DFT results

Within r2SCAN ΔSCF, an In atom (with a share of the trapped electrons; neighbours O at 2.22, 2.28, 2.29 and 2.44 Å; nearest metal Zn at 2.57 Å; 2.66 Å from the defect) at interstitial H (charge -1; as a hydroxyl; nearest metals Ga at 2.4 Å, In at 2.4 Å, Zn at 2.4 Å, In at 2.7 Å and Ga at 3.4 Å) in a-InGaZnO₄ (cooling rate 3 K/ps) (remark: not checked against measurements; a learned potential made the glass; metals trap two of the electrons, and in HSE06 such forms are almost never as stable as charge +1; includes a lasting rearrangement of the glass; without the cell's charged background, about 0.2 eV higher per unit of positive charge) is found to have a ΔEB(In 3d) with respect to the pristine-film In average of -0.14 eV.